| Formula | Space group | Case | Method | Remark | Result |
|---|---|---|---|---|---|
| Rh7B3 | P63mc | r2SCAN structure | r²SCAN + spin-orbit coupling + Boltzmann transport with a constant mean free path | the same calculation in r2SCAN missed its lab check | apparent carrier conc. n_Hall at 295 K (from magnitude of avg. R_H) 6.06 ×10²² cm⁻³; Hall mobility at 295 K normalized to a 1 nm mean free path 0.654 cm² V⁻¹ s⁻¹ |
| Hf0.5Zr0.5O2:Sr (Pca2₁, 6.25% cation-site substitution, 3.12% of O sites vacant for charge balance) | - | (001) film with ε_xx = ε_yy = -2% in the film plane, one quasirandom Hf15Zr15Sr2O62 supercell, monodomain, index 1 for the long axis, index 3 for the polarization direction relative to fluorite | PBEsol | not checked against measurements; functionals disagree widely | clamped-film piezoelectric coefficient d33,f along the film normal -2.61 pm/V |
| bare Cu(111) surface | - | reaction [CH3O3S]* + HfCl4 → Cl* + [CH3O3S]HfCl3* at a full inhibitor layer of methanesulfonic acid (bound by MeSO3H → CH3SO3* + ½ H2; 5.4 per nm²), 1.48 nm² periodic slab, gas held at 10 Pa | transition-state theory on r²SCAN+rVV10 | not checked against measurements; the reference layer relaxed to a lower form; with estimated vibrations | log10 of the pre-exponential factor for the reaction from the adsorbed state in s⁻¹ at 250 °C 13.1; log10 of the forward rate constant from the adsorbed state (s⁻¹) at 250 °C 1.8 |
| bare Ru(0001) | - | ordered monolayer of the phosphonic acid C4H11O3P (R-PO(OH)2 → RPO3H* + ½ H2, R = butyl), 3.17 molecules per nm², 1 per cell | rev-vdW-DF2 | this kind of calculation missed its lab check | monolayer height, measured from the uncoated surface's highest atom to the molecules' highest atom with H omitted 5.4 Å |